First-principles data

| Compound | Symmetry | Case | Theory | Remark | Result |
|---|---|---|---|---|---|
| TiVSi2 | Cmmm | - | LAK | doubtful: it includes the strain energy of another functional's geometry | formation energy -0.33 eV/atom |
| MgY4ScOs2 | R-3m, #166 | - | DFT (PBEsol) | - | density of states within about 0.2 eV of the Fermi level 0.844 states/eV per atom |
| NbMo3As4 | Pm | -1% biaxial strain in the (001) plane | DFT (PBEsol) | - | volume 16.1 Å³/atom |
| PdN6H12O4 | C2/m | +1.2% biaxial strain in the (001) plane | rev-vdW-DF2 | - | density of states within about 0.4 eV of the Fermi level 0.247 states/eV per atom; energy relative to the unstrained cell -0.132 meV/atom; mean in-plane stress, positive in tension 0.482 GPa |